DFT results

an isolated neutral Ca–V atom pair (pair energy minus the sum of the isolated-atom energies, lowest state found) was studied in scalar-relativistic ωB97M-V (remark: not checked against measurements), where its interaction potential at an internuclear distance of 0.2 Å equals 8820.5 eV, its interaction potential at an internuclear distance of 0.25 Å equals 5547.3 eV, its interaction potential at an internuclear distance of 0.3 Å equals 3636.7 eV, its interaction potential at an internuclear distance of 0.35 Å equals 2463.1 eV, its interaction potential at an internuclear distance of 0.4 Å equals 1716.3 eV and its interaction potential at an internuclear distance of 0.45 Å equals 1236.0 eV. An N atom (in C6H18HfN3; bonded to 2 C and Hf) of the adsorbed product of the step Hf(NMe2)4 → Hf(NMe2)3* + NMe2* on bare (-111) surface of monoclinic ZrO₂ (at a coverage of 0.75/nm²) was studied in PBEsol ΔSCF on r2SCAN+rVV10 geometries (remark: not checked against measurements; the product may have lower forms), where its ΔEB(N 1s) vs. N bonded to 2 C and 1 Hf in Hf(NMe2)4(g) equals -0.18 eV. hafnium-doped wurtzite Zn₀.₆₇Mg₀.₃₃O (2.08% of the cation sites) with 2.08% compensating cation vacancies (unstressed, disorder represented by a single Zn₃₀Mg₁₆HfO₄₈ quasirandom cell) was studied in r2SCAN+rVV10, where its average Z*_Born(Zn) for directions perpendicular to c equals 2.01 e, its mean Z*zz of Zn (z ∥ c) equals 2.05 e, its average Z*_Born(Mg) for directions perpendicular to c equals 1.89 e, its mean Z*zz of Mg (z ∥ c) equals 2.01 e, its average Z*_Born(Hf) for directions perpendicular to c equals 3.81 e and its mean Z*zz of Hf (z ∥ c) equals 4.71 e. the gas-phase protolysis Zn(C2H5)2 + N2H4 → Zn(NH2NH)(C2H5) + C2H6 was studied in CCSD(T)//ωB97X-D3(BJ) (remark: the same calculation in ωB97M-V missed its lab check on activation energies; its basis overbinds saddles with such heavy atoms, so the barrier is probably too low), where its enthalpy of activation at 298 K (singlet pathway, from separated reactants) equals 89.7 kJ/mol.